Calculations on an added sulfur atom in amorphous TiN (in one cell, at the highest saddle of the easiest endless path, with nearby atoms Ti 2.22, Ti 2.25, Ti 2.32, Ti 2.39, Ti 2.47 Å away, without zero-point energy) with RPBE on rescaled r2SCAN geometries (remark: not checked against measurements; a site's energy may be too low, if the glass itself settled; a most stable site has a host atom moved to another place, and a lower one may have been missed; an unconverged hop may be higher; for H in metallic glasses such barriers are mostly above the measured ones; a learned potential made the glass) yield a diffusivity activation energy (Ea) of 4.17 eV. Calculations on a Sc atom occupying a Zn lattice site in zinc-blende ZnS (total magnetic moment 0 μB for q = +1 and 1 μB for q = 0) with HISS (remark: this method missed its lab check) yield a (0/+1) donor level above the valence band of 3.18 eV and a (0/+1) donor level below the conduction band of 0.74 eV. When ZnS (phase not stated) is measured, the defect level below the conduction band is 0.35 eV (for Sc, donor, on Zn site) and the defect level below the conduction band is 0.35 eV (for Sc, donor, Zn site). With ωB97X-D3(BJ), we obtain for the protolysis transition state (RuCl4 + CH3CH(CH3)OH → Ru(CH3CH(CH3)O)Cl3 + HCl, gas phase) (singlet PES) a forming H–Cl bond length of 1.51 Å and a MBO(H···Cl) for the bond being formed of 0.58. Calculations on the aqueous ligand substitution [TaO(H3SiO4)(OH)3(H2O)]⁻ + H4SiO4 → [Ta(H3SiO4)2(OH)4]⁻ + H2O (ligand, in any protonation state: silicate) with r2SCAN-D4/SMD//B3LYP-D4 with no outer waters (remark: not checked against measurements, and ωB97M-V/SMD's mean absolute error on binding constants is 9.3 log units) yield a log K value for the reaction at 25 °C of 5.5. With HSE06+D3(BJ)//r2SCAN+rVV10, we obtain for a single Ru adatom on monolayer MoTe2 (remark: the same calculation in r2SCAN+rVV10 missed its lab check on metal adatoms; the adatom is metastable, as it's lower once it enters or rearranges the surface) an adatom adsorption energy, E_ads = E(slab+atom) − E(slab) − E(atom) of -2.664 eV. With r2SCAN, we obtain for an O atom (bonded to 3 Ga and 1 Zn; 3.30 Å from the defect) at interstitial H (charge -1; as a hydroxyl; nearest metals Ga at 2.4 Å, Zn at 2.5 Å, Zn at 2.5 Å, Ga at 2.8 Å and Ga at 3.0 Å) in amorphous Ga-Zn-O with Ga:Zn = 1:1 (remark: such values missed their lab check; a learned potential made the glass; metals trap two of the electrons; the sign means little, as η is near 1) a C_Q(¹⁷O) of 2.31 MHz and an asymmetry parameter η of the electric field gradient tensor of 0.97. Calculations on a single Al adatom at an A step (with a square microfacet) of Pd(111) with RPBE (remark: the same calculation in r2SCAN+rVV10 missed its lab check on metal adatoms; the adatom is metastable, as it's lower once it enters or rearranges the surface; the slab's magnetism may be an artefact) yield an adatom adsorption energy at the lower step edge, referenced to the isolated atom (negative if bound) of -5.171 eV. With HSE06, we obtain for a pair made of a Zn atom occupying an Al lattice site and a Ge atom occupying an Al lattice site in alpha-alumina (spin-1/2 center with charge +1 and roughly C1 symmetry) a net unpaired spin on all aluminum atoms combined of -0.01 electrons, a net unpaired spin on all germanium atoms combined of 0.00 electrons, a net unpaired spin on all oxygen atoms combined of 0.88 electrons and a net unpaired spin on all zinc atoms combined of 0.13 electrons. Calculations on an O atom (bonded to 3 Ga and 1 Zn; to 3 Ga without the defect; 2.32 Å from the defect) at an O vacancy (charge +2; the missing O was bonded to 2 Ga and 1 Zn; nearest metals Ga at 1.8 Å, Zn at 2.4 Å, Ga at 2.5 Å, Ga at 3.2 Å and Ga at 3.5 Å) in amorphous Ga-Zn-O with Ga:Zn = 5:1 with r2SCAN (remark: such values missed their lab check; a learned potential made the glass) yield a C_Q(¹⁷O) of 3.58 MHz and an asymmetry parameter η of the electric field gradient tensor of 0.36. Calculations on a pair made of Mg on a lattice site and B on a lattice site in C (carbon) (Fd-3m, no. 227) (charge +1, spin 1, about C3v symmetry, nucleus: C with 4 C at 1.53 to 1.54 Å, 3.74 Å from the atom with the most spin, mean of 6 alike) with HSE06 yield an isotropic ¹³C hyperfine coupling constant of 2.28 MHz, a b(¹³C) (where A∥ = a + 2b) of 0.75 MHz, an atomic spin population (Voronoi partitioning) of 0.009 electrons, an atomic s spin population ρs (PAW sphere) of 0.001 electrons and a local p-channel spin population (PAW-sphere projection) of 0.006 electrons. Calculations on the reaction Rh(hfac)(CO)2(g) + 3/4 Al(CH3)3(g) → Rh(s) + 3/4 Al(hfac)(CH3)2(g) + 1/2 CF3CHO(g) + 1/2 C2H4(g) + 2 CO(g) (hfac: hexafluoroacetylacetonate) with ωB97M(2) with measured sublimation enthalpies (remark: the same calculation in ωB97M-V missed its lab check) yield a heat of reaction at 298 K (ΔH) of -0.26 eV. With HSE06 on r2SCAN+rVV10 geometries, we obtain for Er-substituted polar orthorhombic ZrO2 with Er on 6.25% of cation sites and 1.56% of the O sites vacant to compensate it (ε = +2% (biaxial), (111) film, Zr30Er2O63 SQS supercell, uniform P reversal along the tetragonal-mediated path) (remark: not checked against measurements) a switching barrier Eb of 21.2 meV per formula unit. With LAK with a full core hole on r2SCAN geometries, we obtain for an O atom (neighbours Ga at 1.85 Å (which has 4 O), Zn at 2.07 Å (5 O), In at 2.12 Å (4 O); 3.01 Å from the defect) at an O vacancy (charge 0; the missing O was bonded to 3 In and 1 Ga; nearest metals Ga at 1.7 Å, In at 1.9 Å, In at 2.4 Å, In at 2.9 Å and In at 3.5 Å) in amorphous InGaZnO_x (In/Ga/Zn molar ratio 10/1/1) (broadening width 1 eV, energies corrected to reproduce the experimental peak in ZnO) (remark: such values missed their lab check; a learned potential made the glass) an O K-edge absorption threshold (taken at a cross-section of 0.25 Mb) of 531.46 eV, a spectral centroid Ec of the oxygen K-edge absorption in the range 528 to 548 eV of 538.43 eV, an O K-edge XANES peak energy (peak 1 of 4) of 533.1 eV, an O K-edge absorption peak energy (2nd of 4 peaks) of 534.8 eV, an O K-edge absorption peak energy (3rd of 4 peaks) of 537.1 eV and a X-ray absorption peak energy Ep (O K edge, 4th of 4 peaks) of 545.0 eV. With HSE06 on r2SCAN geometries, we obtain for an O atom (bonded to 1 In and 2 Ga; 2.70 Å from the defect) at an O vacancy holding two H (charge 0; as two H on metals; the missing O was bonded to 2 Ga and 1 Zn; nearest metals Zn at 1.7 Å, Ga at 1.9 Å, Ga at 2.1 Å, Ga at 3.1 Å and Zn at 3.3 Å) in amorphous InGaZnO_x (In/Ga/Zn molar ratio 1/2/1) (remark: such values missed their lab check; a learned potential made the glass) a C_Q(¹⁷O) of 5.81 MHz. With PBEsol on HSE06 geometries, we obtain for a pair made of a S atom occupying a N lattice site and a Li atom occupying an Al lattice site in wurtzite aluminum nitride (P63mc, no. 186) (charge +1, spin 1, about Cs symmetry, nucleus: N with 4 Al at 1.87 to 1.90 Å, 2.91 Å from the atom with the most spin, mean of 2 alike) a ¹⁴N Fermi contact hyperfine constant of 0.49 MHz, an axial part b of the ¹⁴N hyperfine interaction (A∥ = a_iso + 2b) of 0.99 MHz, an e²Qq/h (¹⁴N) of -0.01 MHz and an atomic spin population (Voronoi partitioning) of 0.036 electrons. With r2SCAN + Landauer transport, we obtain for Mo at the Σ9 (114)[1-10] symmetric tilt grain boundary in bcc W (substituting for W, 1.17 solute atoms per nm²) (remark: this method missed its lab check on pure metals' clean boundaries; may not be converged) a RA_doped − RA_clean of 0 fΩ m², an ASR (area-specific resistance) of 1.32 fΩ m², an average electron reflection coefficient of 53.5 % and a specific Landauer conductance (per unit area) of 0.4047 ×10¹⁵ S/m². With PBEsol ΔSCF on r2SCAN+rVV10 geometries, we obtain for an O atom (in C4CoO4; bonded to C; O-C 1.15 Å; one of 6 alike) of reacted Co2(CO)8 (split into 2 × C4CoO4 (on Co and Si)) on clean CoSi2(111) surface with Si–Co–Si trilayer termination (at a coverage of 0.91/nm²) (remark: not checked against measurements; other products may be lower) a ΔEB(O 1s) + Φ(adsorbate-free surface), relative to the average over 6 O bonded to C in gaseous Co2(CO)8 of -2.21 eV. Calculations on an O atom (bonded to 1 In and 2 Ga; 2.71 Å from the defect) at an O vacancy holding one H (charge -1; as H on metal; the missing O was bonded to 1 In, 2 Ga and 1 Zn; nearest metals In at 1.6 Å, Ga at 2.0 Å, Ga at 2.1 Å, Zn at 2.7 Å and Ga at 3.5 Å) in amorphous InGaZnO_x (In/Ga/Zn molar ratio 2/3/1) with HSE06 on r2SCAN geometries (remark: such values missed their lab check; a learned potential made the glass; it may ionize in a larger cell; metals trap two of the electrons, and in HSE06 such forms are almost never as stable as charge +1) yield a C_Q(¹⁷O) of 6.28 MHz. With HSE06 on r2SCAN geometries, we obtain for bulk GaN (P63mc) in which fluorine occupies 6.25% of the nitrogen positions (impurity density 2.7×10²¹ cm⁻³) (neutral dopant array, unrelaxed cell (undoped r2SCAN lattice), site symmetry m, SOC off) (remark: not checked against measurements; another form is close in energy, and other methods may prefer it) a theoretical centre of gravity of the impurity band in the band gap above the top of the valence band of 1.65 eV, a theoretical minimum energy E_min of the impurity-derived gap states (vs. VBM) of 0.74 eV, a theoretical energy above the VBM of the top of the impurity band in the bandgap of 2.10 eV, an occupied fraction of the impurity-derived gap states of 100 %, a dopant (F) contribution to the in-gap defect band of 10 % and a projection of the in-gap impurity band onto the atoms adjacent to F of 47 %. Calculations on a boron adatom on platinum (100) with transition-state theory on RPBE (remark: the same calculation in r2SCAN+rVV10 missed its lab check on barriers; the saddle lies beneath the surface; the prefactor is assumed, and may be tenfold off) yield a hopping rate per path in the easiest direction at 25 °C of 2.7e-08 s⁻¹, a hopping rate per path in the easiest direction at 100 °C of 0.00041 s⁻¹, a hopping rate per path in the easiest direction at 250 °C of 27 s⁻¹ and a hopping rate per path in the easiest direction at 400 °C of 13000 s⁻¹. Calculations on a Zn atom occupying a Pt lattice site in PtAl2 (platinum dialuminide) (Fm-3m, no. 225) with PBEsol on r2SCAN geometries (remark: not checked against measurements) yield a solution energy of Zn relative to bulk Zn and bulk Pt of 2.39 eV. With PBEsol ΔSCF on r2SCAN+rVV10 geometries, we obtain for a Sn atom (in C4H12N2Sn; bonded to 2 N, and to 2 O of the surface) of the adsorbed product of the step O-H* + O-Sn(NMe2)3* → (O)2Sn(NMe2)2* + HNMe2 (earlier: Sn(NMe2)4 binds at O-H and loses NMe2 as HNMe2) on SnO2(110) (rutile), hydroxylated, with 4.7 terminal OH/nm² and 4.7 bridging OH/nm² (at a coverage of 0.78/nm²) (remark: its lab check passed, but had no case like this; its calibration, in a metal, may not carry over; the product may have lower forms) a Sn 3d5/2 core ionization energy (relative to the vacuum level of the surface with no adsorbate, calibrated using one experimental peak) of 491.98 eV. Calculations on F diffusion in Mo toward the stepped (321) surface (6 F adatoms per cell (10.8 per nm²), the least tightly bound one going from its lowest-energy absorbed state 2.15–4.3 Å deep to the lowest-energy one up to 2.15 Å deep, the rest staying on the surface) with r2SCAN+rVV10 on rescaled rev-vdW-DF2 geometries (remark: not checked against measurements) yield a zero-point-exclusive overall barrier height of 0.37 eV. With r2SCAN, we obtain for an O atom (bonded to 2 In and 2 Zn; 3.08 Å from the defect) at an O vacancy holding one H (charge -1; as H on metal; the missing O was bonded to 2 In, 1 Ga and 1 Zn; nearest metals In at 1.7 Å, Ga at 2.0 Å, In at 2.4 Å, Zn at 2.7 Å and Zn at 3.4 Å) in low-density amorphous InGaZnO4 (4.75 g/cm³) (remark: not checked against measurements; a learned potential made the glass; it may ionize in a larger cell; metals trap two of the electrons, and in HSE06 such forms are almost never as stable as charge +1; without the cell's charged background, about 0.2 eV higher per unit of positive charge; with the core hole its sign may differ) an initial-state O 1s binding energy relative to the average for oxygen in the defect-free film of 0.38 eV and a ΔEB(O 1s, initial state) with respect to the same site in the defect-free cell of 0.20 eV.